With r2SCAN meta-GGA, we obtain for Sc4Rh2AuIn (R-3m) a mean Bader effective charge Q_B of Sc of 1.57 e, a mean Bader effective charge Q_B of Rh of -1.78 e, a mean Bader effective charge Q_B of Au of -1.77 e and a mean Bader effective charge Q_B of In of -0.96 e. Calculations on HgI₆K₂Sn (R3) with r2SCAN+rVV10 yield a mean Bader effective charge Q_B of K of 0.84 e, a mean Bader effective charge Q_B of Hg of 0.46 e, a mean Bader effective charge Q_B of Sn of 0.95 e and a mean Bader effective charge Q_B of I of -0.52 e. Calculations on BaAlGe3 (Fmm2) with r2SCAN meta-GGA yield a mean Bader effective charge Q_B of Ba of 1.27 e, a mean Bader effective charge Q_B of Al of 1.36 e and a mean Bader effective charge Q_B of Ge of -0.88 e. With r2SCAN meta-GGA, we obtain for AuBaPd₂ (R3̄m) a mean Bader effective charge Q_B of Ba of 1.26 e, a mean Bader effective charge Q_B of Pd of -0.39 e and a mean Bader effective charge Q_B of Au of -0.48 e. Calculations on Ag₃Ca₂Zn₄ (Fmmm) with r2SCAN meta-GGA yield a mean Bader effective charge Q_B of Ca of 1.37 e, a mean Bader effective charge Q_B of Ag of -0.51 e and a mean Bader effective charge Q_B of Zn of -0.31 e. Calculations on C₅H₆Br₂S₅ (P1̄) with r2SCAN+rVV10 yield a mean Bader effective charge Q_B of C of -0.32 e, a mean Bader effective charge Q_B of H of 0.08 e, a mean Bader effective charge Q_B of S of 0.36 e and a mean Bader effective charge Q_B of Br of -0.34 e. With r2SCAN+rVV10, we obtain for Bi₂Cu₂LaO₄Te₂ (I4/mmm) a mean Bader effective charge Q_B of La of 2.18 e, a mean Bader effective charge Q_B of Bi of 1.77 e, a mean Bader effective charge Q_B of Cu of 0.23 e, a mean Bader effective charge Q_B of O of -1.30 e and a mean Bader effective charge Q_B of Te of -0.50 e. With r2SCAN meta-GGA, we obtain for CuHfIrMg (F4̄3m) a mean Bader effective charge Q_B of Mg of 1.60 e, a mean Bader effective charge Q_B of Hf of 1.65 e, a mean Bader effective charge Q_B of Ir of -2.48 e and a mean Bader effective charge Q_B of Cu of -0.77 e. With r2SCAN meta-GGA, we obtain for kesterite Ag2ZnGeS4 (I-4) a mean Bader effective charge Q_B of Ag of 0.45 e, a mean Bader effective charge Q_B of Zn of 0.97 e, a mean Bader effective charge Q_B of Ge of 1.43 e and a mean Bader effective charge Q_B of S of -0.83 e. With r2SCAN meta-GGA, we obtain for Au₂BaCaMg (I4̄m2) a mean Bader effective charge Q_B of Ba of 1.25 e, a mean Bader effective charge Q_B of Ca of 1.30 e, a mean Bader effective charge Q_B of Mg of 1.19 e and a mean Bader effective charge Q_B of Au of -1.87 e. With r2SCAN meta-GGA, we obtain for GaAlN2 (I-42d) a mean Bader effective charge Q_B of Ga of 1.63 e, a mean Bader effective charge Q_B of Al of 2.48 e and a mean Bader effective charge Q_B of N of -2.05 e. With r2SCAN meta-GGA, we obtain for InNbPd₆ (P4/mmm) a mean Bader effective charge Q_B of Nb of 1.55 e, a mean Bader effective charge Q_B of Pd of -0.39 e and a mean Bader effective charge Q_B of In of 0.79 e. With r2SCAN meta-GGA, we obtain for Ho₃Ru₄Si₁₂ (Cmce) a mean Bader effective charge Q_B of Ho of 1.65 e, a mean Bader effective charge Q_B of Ru of -1.14 e and a mean Bader effective charge Q_B of Si of -0.03 e. Calculations on C₃KN₃O₄ (C2/m) with r2SCAN meta-GGA yield a mean Bader effective charge Q_B of K of 0.91 e, a mean Bader effective charge Q_B of C of 0.64 e, a mean Bader effective charge Q_B of O of -0.53 e and a mean Bader effective charge Q_B of N of -0.23 e. With r2SCAN meta-GGA, we obtain for monoclinic CLi₂O₃ a mean Bader effective charge Q_B of Li of 0.90 e, a mean Bader effective charge Q_B of C of 2.37 e and a mean Bader effective charge Q_B of O of -1.39 e. Calculations on ordered RbI₀.₇₅Br₀.₂₅ (Cmmm) with r2SCAN+rVV10 yield a mean Bader effective charge Q_B of Rb of 0.83 e, a mean Bader effective charge Q_B of I of -0.82 e and a mean Bader effective charge Q_B of Br of -0.85 e.